Computed values

Within HSE, the N-N pair (NO–NO) in α-Al2O3 (charge +2, spin 1, about C1 symmetry, nucleus: Al with 5 O at 1.79 to 1.98 Å and 1 N at 2.25 Å, 2.25 Å from the atom with the most spin) (remark: the isotropic part lacks core polarization) is found to have an a_iso(²⁷Al) of 8.15 MHz and a b(²⁷Al) = (A_∥ − A_iso)/2 of 2.60 MHz.